{"formula": "amorphous HfO2 with 6.7 OH per nm²", "case": "reaction O-H* + Hf(MeCp)2Me(OMe) → O-Hf(MeCp)2(OMe)* + CH4 (Hf(MeCp)2Me(OMe) = methoxo(methyl)bis(methylcyclopentadienyl)hafnium) at a full inhibitor layer of aniline (bound by aniline + OH* → C6H6N* + H2O; 4.2 per nm²), 1.19 nm² cell, gas at 10 Pa", "xc": "transition-state theory on HSE06-D3(BJ)//r2SCAN+rVV10", "remark": "not checked against measurements; a surface atom is drawn up, over an unknown barrier; from a constrained structure, not a true saddle; one patch of a glass that a learned potential made; with estimated vibrations", "log10 of the first-order rate constant for reaction of the adsorbed species, in s⁻¹, at 250 °C": -25.9}
{"formula": "amorphous SiO2 with 4.1 OH per nm²", "case": "reaction [C2H3O2]* + Ru(dmpd)2 → dmpd* + [C2H3O2]Ru(dmpd) (Ru(dmpd)2 = bis(2,4-dimethylpentadienyl)ruthenium) at a full inhibitor layer of acetic acid (bound by AcOH + OH* → C2H3O2* + H2O; 3.4 per nm²), less one molecule per cell,, 1.45 nm² cell, gas at 10 Pa", "xc": "transition-state theory on ωB97M-V//r2SCAN+rVV10", "remark": "not checked against measurements; a higher saddle may lie on the way; a lower path may exist; from a constrained structure, not a true saddle; one patch of a glass that a learned potential made; the slab has a lower form; with estimated vibrations", "log10 of the first-order rate constant for reaction of the adsorbed species, in s⁻¹, at 250 °C": -25.9}
{"formula": "a-Si₃N₄ surface bearing 4.3 NH₂ groups and 4.3 NH groups per nm²", "case": "reaction [C2H3O2]* + Ru(EtCp)(NC4H4) → EtCp* + [C2H3O2]Ru(NC4H4) (Ru(EtCp)(NC4H4) = (ethylcyclopentadienyl)(pyrrolyl)ruthenium) at a full inhibitor layer of acetic acid (bound by AcOH + NH2* → C2H3O2* + NH3; 4.3 per nm²), at a gas pressure of 10 Pa, in a 1.16 nm² simulation cell", "xc": "transition-state theory on rev-vdW-DF2//r2SCAN+rVV10", "remark": "not checked against measurements; from a constrained structure, not a true saddle; its edge-sharing tetrahedra may be unusually reactive; one patch of a glass that a learned potential made; the slab has a lower form; with estimated vibrations", "log10 of the first-order rate constant for reaction of the adsorbed species, in s⁻¹, at 250 °C": -40.0}
{"formula": "pristine Ru(0001)", "case": "reaction Hf(NMe2)4 → Hf(NMe2)3* + NMe2* (Hf(NMe2)4 = tetrakis(dimethylamido)hafnium) at a full inhibitor layer of 3-hexyne (bound by hexyne → C6H9* + ½ H2; 3.2 per nm²), less one molecule per cell,, at a gas pressure of 10 Pa, in a 1.57 nm² simulation cell", "xc": "transition-state theory on optB88-vdW//r2SCAN+rVV10", "remark": "not checked against measurements; from a constrained structure, not a true saddle; with estimated vibrations", "log10 of the first-order rate constant for reaction of the adsorbed species, in s⁻¹, at 250 °C": -11.7}
{"formula": "amorphous Al2O3 with 7.2 OH per nm²", "case": "reaction Mo(CO)6 → Mo(CO)5* + CO at a full inhibitor layer of ethanethiol (bound by EtSH + OH* → C2H5S* + H2O; 4.5 per nm²), 1.11 nm² cell, gas at 10 Pa", "xc": "transition-state theory on ωB97M-V//r2SCAN+rVV10", "remark": "not checked against measurements; from a constrained structure, not a true saddle; one patch of a glass that a learned potential made; the slab has a lower form; with estimated vibrations", "log10 of the first-order rate constant for reaction of the adsorbed species, in s⁻¹, at 250 °C": -13.9}